* Al3GaBAs5 (010) (space group Imm2, #44), t_film = 7.7 Å: DFT-LDA electron affinity 4.59 eV
* SnTiZr2Te8 (space group P2/m, #10), Se_Te center (next to 1 Sn, 1 Ti and 1 Zr), 1-in-16 replacement: r²SCAN+D3(BJ) density of states within about 0.4 eV of the Fermi level 0.386 states/eV per atom
* copper germanium telluride (Cu2GeTe3) (space group Cm, #8), Be_Ge center, 1-in-5 replacement: r2SCAN meta-GGA density of states within about 0.4 eV of the Fermi level 0.283 states/eV per atom
* kesterite ZnAg2GeSe4, B_Ge center, 1-in-5 replacement: r2SCAN meta-GGA substitution energy 1.23 eV